| Formula | System | Method | Remark | Quadrupole coupling C_Q of ¹⁷O [MHz] | Field-gradient asymmetry η |
|---|---|---|---|---|---|
| low-density amorphous InGaZnO4 (5.53 g/cm³) | O atom (neighbours Ga at 1.83 Å (which has 4 O), Ga at 1.92 Å (4 O), In at 2.06 Å (5 O); 1.38 Å from the defect) at an O vacancy (charge +2; the missing O was bonded to 1 In, 2 Ga and 1 Zn; nearest metals Ga at 2.1 Å, Ga at 2.2 Å, In at 2.5 Å, Zn at 2.8 Å and Ga at 3.7 Å) | r2SCAN | such values missed their lab check; a learned potential made the glass | 4.65 | 0.17 |